DFT results

When CaYZn<sub>4</sub> (Immm, orthorhombic) is calculated with r2SCAN, the V<sub>zz</sub>(Zn) is 8.42 ×10²¹ V/m², the zinc electric field gradient (EFG) asymmetry parameter is 0.02, the magnitude of C<sub>Q</sub>(Zn) is 24.8 MHz and the position of the highest-frequency peak in the zinc NQR spectrum is 7.45 MHz.
When CuRh<sub>2</sub>Te<sub>4</sub> (Fd-3m, cubic) is calculated with HSE06, the calculated E<sub>gap</sub> is 0.00 eV.
When Cs<sub>4</sub>PtS (P4/mmm, tetragonal) is calculated with r²SCAN + SOC, the spin splitting of the valence band is 0.00 meV, the valence-band spin-splitting strength α<sub>v</sub> is 0.00 eV Å, the spin-splitting energy ΔE (CB) is 0.00 meV and the CB spin-splitting coefficient α is 0.00 eV Å.
When TiMo3As4 (Pm) is calculated with r2SCAN, the g(E<sub>F</sub>) is 0.61 per eV per atom.
When C<sub>33</sub>H<sub>33</sub>Fe<sub>3</sub>MoO<sub>3</sub>P<sub>3</sub> (R3, rhombohedral) is calculated with r²SCAN+rVV10 shifted to the HSE06 gap, the refractive index perpendicular to the c axis at 589 nm is 1.91 and the refractive index n<sub>c</sub> at 589 nm is 2.02.
We ran r2SCAN on Sr<sub>2</sub>Au<sub>4</sub>GaGe<sub>3</sub> (P-4m2, tetragonal) and found that its width of the hyperbolic region is 0.00 eV and its average interband ε₂ between 800 and 2500 nm is 28.
When Ta<sub>6</sub>CoGa<sub>2</sub> (P-62m, hexagonal) is calculated with r2SCAN, the ε<sub>1</sub> at 633 nm is 1.8 and the dielectric loss factor ε″ at 633 nm wavelength is 24.
We ran r²SCAN+rVV10 on LiCaPuCl<sub>6</sub> (P-31c, trigonal) and found that its magnetization M is 0.56 μB per atom.
We ran r2SCAN on Sr<sub>2</sub>AgAu<sub>6</sub>Ga (C2/m, monoclinic) and found that its average interband ε₂ between 800 and 2500 nm is 33.
When Y<sub>2</sub>RhGa (P2<sub>1</sub>/m, monoclinic) is calculated with r2SCAN, the orbital-resolved DOS at E<sub>F</sub> for Y 4d (eV⁻¹ per Y atom) is 0.82, the orbital-resolved DOS at E<sub>F</sub> for Rh 4d (eV⁻¹ per Rh atom) is 0.44, the orbital-resolved DOS at E<sub>F</sub> for Ga 4s (eV⁻¹ per Ga atom) is 0.054 and the orbital-resolved DOS at E<sub>F</sub> for Ga 4p (eV⁻¹ per Ga atom) is 0.97.
When BaGeAs (P-6m2, hexagonal) is calculated with r²SCAN+rVV10, the bulk modulus K is 46 GPa.
We ran r2SCAN on TaW<sub>2</sub>MnB<sub>4</sub> (Pmm2, orthorhombic) and found that its elastic constant C<sub>44</sub> is 219 GPa, its elastic constant C<sub>55</sub> is 203 GPa and its elastic constant C<sub>66</sub> is 257 GPa.